Computed values

DFT (PBEsol) gives K2Ga2IBr5 [P1] (remark: doubtful) a total (electronic + ionic) dielectric constant of 13.8.
DFT (PBEsol) predicts that tetragonal GeO4Pt [I41md, No. 109] (remark: doubtful) has a total (electronic + ionic) dielectric constant of 13.5.
DFT (PBEsol) gives Mg3CrO6 [R3] (remark: doubtful) a total (electronic + ionic) dielectric constant of 26.3.
DFT (PBEsol) gives trigonal F6Li2Sn [P321, No. 150] a total (electronic + ionic) dielectric constant of 7.6.
DFT (PBEsol) gives trigonal Nb2O6Sr [P-31m, No. 162] a total (electronic + ionic) dielectric constant of 23.7. When Nb2O6Sr (P21/c) is measured, the static permittivity is 20.1 (ceramic, microwave frequency).
DFT (PBEsol) gives hexagonal AuO2Y [P63/mmc, No. 194] ((0001) plane strained biaxially by +0.5%) a total (electronic + ionic) dielectric constant of 12.0.
r2SCAN meta-GGA gives orthorhombic HfO4Si [Cmmm, No. 65] a total (electronic + ionic) dielectric constant of 23.6. In experiments on HfO4Si (amorphous), the static permittivity is 11.
DFT (PBEsol) gives ScB4N5 [I-4] a total (electronic + ionic) dielectric constant of 12.6.